{"compound": "CuAg2PTe4", "space_group": "No. 82", "system": "substitutional palladium impurity at the silver site (site 2 of 2), 1 in every 8 substituted", "method": "r2SCAN meta-GGA", "substitutional energy [eV]": 0.08}
{"compound": "AlGa2AsSb2", "space_group": "No. 21", "method": "PET-OMat-S (machine-learned potential)", "VRH shear modulus G [GPa]": 31.05, "VRH-averaged elastic modulus E [GPa]": 77.09, "ν_VRH": 0.241, "HV (empirical estimate) [GPa]": 4.689}
{"compound": "Bi2Li3La3Sb2", "space_group": "No. 82", "method": "DFT (PBEsol)", "alloy formation enthalpy from the I-43d parent compounds La3Li3Bi4 and La3Li3Sb4 [meV per atom]": 2.500}
{"compound": "TlCsTeSe2", "space_group": "No. 12", "system": "(010) slab, slab thickness = 10.7 Å", "method": "r²SCAN+rVV10", "ionization energy [eV]": 3.98}
{"compound": "SrAu2Sn2", "space_group": "P21/m", "system": "(010) surface, 6.9 Å film", "method": "HSEsol", "calculated E_gap [eV]": 0.00}
{"compound": "Al3In4As6Sb", "space_group": "No. 8", "system": "substitutional lead impurity at the indium site (site 1 of 4), 1 in every 12 substituted", "method": "r²SCAN+rVV10", "remark": "doubtful: it includes the strain energy of another functional's geometry", "substitutional energy [eV]": 1.54}
{"compound": "MnScGe", "space_group": "No. 62", "method": "MACE-MPA-0 (machine-learned potential)", "remark": "not the ground state", "VRH shear modulus G [GPa]": 53.67, "VRH-averaged elastic modulus E [GPa]": 133.8, "maximum zone-centre vibrational frequency of the computational cell [cm-1]": 230.8, "ν_VRH": 0.247, "vL (polycrystal) [km/s]": 5.290, "transverse sound velocity vt of the polycrystalline aggregate [km/s]": 3.068}
{"compound": "TaAu5", "space_group": "Amm2", "system": "(010) surface, 5.6 Å film", "method": "r2SCAN meta-GGA", "remark": "doubtful: the cells may differ in a second way, such as a distortion that only some of them made, so their differences needn't come from the stated change", "γ_surf [J/m²]": 0.92}